| compound | system | theory | remark | result |
|---|---|---|---|---|
| an isolated pair of neutral P and Ir atoms | lowest electronic state found, relative to the separate atoms | scalar-relativistic r2SCAN | not checked against measurements | interaction energy (0.25 Å apart) 10679.4 eV; interaction energy (0.3 Å apart) 6821.4 eV; interaction energy (0.35 Å apart) 4577.1 eV; interaction energy (0.4 Å apart) 3178.4 eV; interaction energy (0.45 Å apart) 2250.9 eV; interaction energy (0.5 Å apart) 1622.1 eV |
| Se + Pd system (two neutral atoms in free space) | lowest-energy state found, with respect to the isolated atoms | scalar-relativistic PBE0 | not checked against measurements | interaction energy (0.8 Å apart) 453.5 eV; interaction energy (0.9 Å apart) 283.3 eV; interaction energy (1 Å apart) 174.6 eV; interaction energy (1.1 Å apart) 106.9 eV; interaction energy (1.2 Å apart) 65.49 eV; interaction energy (1.3 Å apart) 39.84 eV |
| Xe + Cs system (two neutral atoms in free space) | lowest-energy state found, with respect to the isolated atoms | scalar-relativistic PBE0 | not checked against measurements | interaction energy (1.4 Å apart) 95.11 eV; interaction energy (1.5 Å apart) 70.68 eV; interaction energy (1.6 Å apart) 53.37 eV; interaction energy (1.8 Å apart) 29.99 eV; interaction energy (2 Å apart) 16.74 eV; interaction energy (2.2 Å apart) 9.388 eV |
| an isolated pair of neutral H and Co atoms | lowest electronic state found, relative to the separate atoms | scalar-relativistic CCSD(T) | not checked against measurements | interaction energy (0.05 Å apart) 5399.2 eV; interaction energy (0.07 Å apart) 3413.1 eV; interaction energy (0.1 Å apart) 2018.5 eV; interaction energy (0.125 Å apart) 1423.3 eV; interaction energy (0.15 Å apart) 1054.5 eV; interaction energy (0.2 Å apart) 628.5 eV |
| an isolated pair of neutral Co and Tl atoms | lowest electronic state found, relative to the separate atoms | scalar-relativistic LDA | not checked against measurements | interaction energy (0.35 Å apart) 7752.5 eV; interaction energy (0.4 Å apart) 5282.7 eV; interaction energy (0.45 Å apart) 3727.5 eV; interaction energy (0.5 Å apart) 2690.7 eV; interaction energy (0.6 Å apart) 1432.2 eV; interaction energy (0.7 Å apart) 791.7 eV |
| Zn + Ta system (two neutral atoms in free space) | lowest-energy state found, with respect to the isolated atoms | scalar-relativistic ωB97M-V | not checked against measurements | interaction energy (0.35 Å apart) 7719.3 eV; interaction energy (0.4 Å apart) 5198.1 eV; interaction energy (0.45 Å apart) 3630.3 eV; interaction energy (0.5 Å apart) 2604.6 eV; interaction energy (0.6 Å apart) 1392.1 eV; interaction energy (0.7 Å apart) 756.3 eV |
| Kr + Mo system (two neutral atoms in free space) | lowest-energy state found, with respect to the isolated atoms | scalar-relativistic ωB97M-V | not checked against measurements | interaction energy (0.3 Å apart) 9430.3 eV; interaction energy (0.35 Å apart) 6290.0 eV; interaction energy (0.4 Å apart) 4411.1 eV; interaction energy (0.45 Å apart) 3211.8 eV; interaction energy (0.5 Å apart) 2297.1 eV; interaction energy (0.6 Å apart) 1243.5 eV |
| Br + Ir system (two neutral atoms in free space) | lowest-energy state found, with respect to the isolated atoms | scalar-relativistic CCSD(T) | not checked against measurements; lacks spin-orbit coupling, which matters here | interaction energy (1.8 Å apart) 1.309 eV; interaction energy (2 Å apart) -1.850 eV; interaction energy (2.2 Å apart) -2.815 eV |
| Co + I system (two neutral atoms in free space) | lowest-energy state found, with respect to the isolated atoms | scalar-relativistic ωB97M-V | not checked against measurements | interaction energy (0.7 Å apart) 667.3 eV; interaction energy (0.8 Å apart) 411.5 eV; interaction energy (0.9 Å apart) 257.1 eV; interaction energy (1 Å apart) 158.5 eV; interaction energy (1.1 Å apart) 99.09 eV; interaction energy (1.2 Å apart) 64.20 eV |
| Rb + Xe system (two neutral atoms in free space) | lowest-energy state found, with respect to the isolated atoms | scalar-relativistic ωB97M-V | not checked against measurements | interaction energy (1.3 Å apart) 96.63 eV; interaction energy (1.4 Å apart) 70.67 eV; interaction energy (1.5 Å apart) 52.58 eV; interaction energy (1.6 Å apart) 39.13 eV; interaction energy (1.8 Å apart) 21.99 eV; interaction energy (2 Å apart) 12.30 eV |
| Rh + Hf system (two neutral atoms in free space) | lowest-energy state found, with respect to the isolated atoms | scalar-relativistic MP2 | not checked against measurements | interaction energy (0.4 Å apart) 7344.0 eV; interaction energy (0.45 Å apart) 5106.9 eV; interaction energy (0.5 Å apart) 3576.7 eV; interaction energy (0.7 Å apart) 1067.0 eV; interaction energy (0.8 Å apart) 615.3 eV; interaction energy (0.9 Å apart) 357.3 eV |
| an isolated pair of neutral N and Zn atoms | lowest electronic state found, relative to the separate atoms | scalar-relativistic MP2 | not checked against measurements | interaction energy (0.125 Å apart) 10068.6 eV; interaction energy (0.15 Å apart) 7262.3 eV; interaction energy (0.2 Å apart) 4111.6 eV; interaction energy (0.25 Å apart) 2553.4 eV; interaction energy (0.3 Å apart) 1708.8 eV; interaction energy (0.35 Å apart) 1199.6 eV |